Computed values

With r2SCAN, we obtain for interstitial N paired with Mn substituting for Cu in copper (Cu) (#225) (108-site cell, d_pair = 3.09 Å, 3 host neighbors in common, CN(N–Cu) = 6) a shortest N-Cu interatomic distance of 1.92 Å.